Calculated properties

| compound | symmetry | case | method | remark | result |
|---|---|---|---|---|---|
| ZnTe (zinc telluride) | No. 216 | Fe_i diffusion, zinc-blende, 1+ charge state, unpaired electrons: 3 | DFT (r2SCAN) | The search reached its limit of time before it had tried every likely hop, so a lower path is likelier than usual | migration barrier in all three dimensions 0.29 eV |
| YF3 (yttrium fluoride) | No. 62 | Mg_i diffusion, orthorhombic, 2+ charge state | DFT (r2SCAN) | - | migration barrier along [0 1 0] 1.81 eV; upper-bound estimate of the three-dimensional migration energy barrier 2.50 eV |
| SiC (silicon carbide) | No. 216 | Co_i diffusion, 3C, neutral charge state, unpaired electrons: 1 | DFT (r2SCAN) | - | migration barrier in all three dimensions 2.58 eV |
| TiO2 | - | Ge migration by the vacancy mechanism, rutile, on Ti's site, paired with a vacancy of Ti, charge -4 | DFT (r2SCAN) | this method missed its lab check | migration barrier along [0 0 1] 1.68 eV |
| GaN | - | Cr migration by the interstitial mechanism, wurtzite, charge +3, unpaired electrons: 3 | RPA+ on HSE06's orbitals | this method missed its lab check | ΔEm for migration in the (0 0 1) plane 2.28 eV |
| orthorhombic lanthanum gallate | No. 62 | V_La migration, ion charge: 3, path: the easiest | HSE06 on a learned potential's paths | - | Em 3.44 eV |
| NiAs-type MoN | P63/mmc | N migration by the vacancy mechanism, path: the easiest | r2SCAN on a learned potential's paths | - | Em 1.93 eV |
| InP (indium phosphide) | - | Mg_i diffusion, zinc-blende, 2+ charge state | DFT (r2SCAN) | - | migration energy for three-dimensional diffusion 1.01 eV |
| NaBr (sodium bromide) | - | V_Na migration, rock-salt, 1- charge state | CCSD(T) embedded in RPA+ | - | migration barrier for a nearest-neighbor hop of 4.21 Å 0.61 eV |
| ZnS (zinc sulfide) | - | La_i diffusion, zinc-blende, 3+ charge state | RPA+ on r2SCAN's orbitals | this method missed its lab check | migration energy for three-dimensional diffusion 0.96 eV |
| orthorhombic BeSiN2 | Pna21 | Be migration by the vacancy mechanism, charge: 2, path: the easiest | HSE06 on a learned potential's paths | - | Em 2.01 eV |
| GaAs | - | B migration by the interstitial mechanism, zinc-blende, charge -1 | hybrid DFT (HSE06) | - | migration energy for three-dimensional diffusion 0.98 eV |
| SiGe | - | Au_i diffusion, ordered zinc-blende, 1+ charge state | RPA+ on HSE06's orbitals | - | migration energy for three-dimensional diffusion 0.30 eV |
| Ta (tantalum) | No. 229 | vacancy-mediated gold diffusion on the tantalum sublattice, bcc | DFT (r2SCAN) | - | migration barrier in all three dimensions 1.43 eV; highest transition state energy for dopant hopping 1.43 eV; activation energy of diffusion 4.18 eV; vacancy formation energy 3.05 eV; solute–vacancy binding energy Eb (Eb > 0 for attraction) 0.29 eV |
| Zn4Se3S | No. 215 | V_Zn migration, ion charge: 2, path: the easiest | HSE06 on a learned potential's paths | - | Em 1.15 eV |
| YOF | - | Y migration by the vacancy mechanism, rhombohedral, charge -3 | DFT (r2SCAN) | not checked against measurements | single-hop diffusion barrier at the second-shortest hop distance of 3.80 Å 3.40 eV |